Simulation summary

r2SCAN gives La2Pd3Sn4Ge [P-4m2] a unscreened plasma energy of free electrons of 3.89 eV, a least unscreened plasma energy over polarisations of 3.01 eV, a lowest plasmon of 12.53 eV, a plasmonic quality −ε1/ε2 at 633 nm of 0.18, a sunlight absorbed by an opaque piece of 41 % and a daylight through a 10 nm film of 27 %.
r2SCAN gives Ba1 Sn1 [Cmcm] a unscreened plasma energy of free electrons of 1.66 eV, a least unscreened plasma energy over polarisations of 0.80 eV, a lowest plasmon of 9.95 eV, a sunlight absorbed by an opaque piece of 60 %, a daylight through a 10 nm film of 32 % and a width of hyperbolic range of 0.00 eV.
r2SCAN gives Al1 Ir2 Ti1 [I4/mmm] a unscreened plasma energy of free electrons of 4.87 eV, a least unscreened plasma energy over polarisations of 1.29 eV, a lowest plasmon of 20.38 eV, an interband onset of 1.15 eV, a sunlight absorbed by an opaque piece of 44 % and a daylight through a 10 nm film of 18 %.
r2SCAN predicts that Al1 Ge2 Pd7 [I4/mmm] has a unscreened plasma energy of free electrons of 4.62 eV, a least unscreened plasma energy over polarisations of 4.28 eV, a plasmonic quality −ε1/ε2 at 633 nm of 0.43, a sunlight absorbed by an opaque piece of 36 %, a daylight through a 10 nm film of 26 % and a width of hyperbolic range of 0.00 eV.
r2SCAN predicts that Zr5Co2 [C2/c] has a unscreened plasma energy of free electrons of 1.76 eV, a least unscreened plasma energy over polarisations of 1.50 eV, a lowest plasmon of 16.45 eV, a sunlight absorbed by an opaque piece of 41 %, a daylight through a 10 nm film of 19 % and a width of hyperbolic range of 0.00 eV.
r2SCAN predicts that ScTi2Ta [P4/mmm] has a unscreened plasma energy of free electrons of 2.95 eV, a lowest plasmon of 13.08 eV, a sunlight absorbed by an opaque piece of 44 %, a daylight through a 10 nm film of 26 %, a width of hyperbolic range of 0.00 eV and a mean interband ε2 from 800 to 2500 nm of 42.
r2SCAN gives Pt1 Sn2 Sr1 [P21/m] a unscreened plasma energy of free electrons of 4.40 eV, a least unscreened plasma energy over polarisations of 3.45 eV, a lowest plasmon of 12.11 eV, a sunlight absorbed by an opaque piece of 46 %, a daylight through a 10 nm film of 32 % and a width of hyperbolic range of 0.00 eV.
r2SCAN gives Co2 In1 La6 [C2/m] a unscreened plasma energy of free electrons of 2.72 eV, a least unscreened plasma energy over polarisations of 2.38 eV, a lowest plasmon of 11.49 eV, a plasmonic quality −ε1/ε2 at 633 nm of 0.12, a sunlight absorbed by an opaque piece of 38 % and a daylight through a 10 nm film of 20 %.
r2SCAN gives P2 S3 Si1 Y6 [C2/m] a unscreened plasma energy of free electrons of 4.33 eV, a least unscreened plasma energy over polarisations of 4.18 eV, a lowest plasmon of 16.91 eV, a sunlight absorbed by an opaque piece of 61 %, a daylight through a 10 nm film of 57 % and a width of hyperbolic range of 0.00 eV.
r2SCAN predicts that Nb6BiSb [Pm-3] has a unscreened plasma energy of free electrons of 2.30 eV, a lowest plasmon of 19.84 eV, a sunlight absorbed by an opaque piece of 40 %, a daylight through a 10 nm film of 14 % and a mean interband ε2 from 800 to 2500 nm of 49.
r2SCAN predicts that Ag1 Sc1 Sn1 [P-62m] has a unscreened plasma energy of free electrons of 1.57 eV, a least unscreened plasma energy over polarisations of 1.30 eV, a lowest plasmon of 13.01 eV, a sunlight absorbed by an opaque piece of 48 %, a daylight through a 10 nm film of 23 % and a width of hyperbolic range of 0.00 eV.
r2SCAN predicts that Pd3 S2 Sn2 [I213] has a unscreened plasma energy of free electrons of 2.07 eV, a lowest plasmon of 13.71 eV, a plasmonic quality −ε1/ε2 at 633 nm of 0.05, a sunlight absorbed by an opaque piece of 45 %, a daylight through a 10 nm film of 36 % and a mean interband ε2 from 800 to 2500 nm of 40.